First-principles data

anti-CdI2-type Ti<sub>2</sub>O by G0W0 from r2SCAN → lifetime of electrons at 2 eV by G0W0 5.1 fs, inelastic mean free path of electrons at 2 eV by G0W0 1.5 nm, inelastic mean free path of electrons at 5 eV by G0W0 0.7 nm, lifetime of holes at 2 eV by G0W0 4.8 fs, inelastic mean free path of holes at 2 eV by G0W0 1.1 nm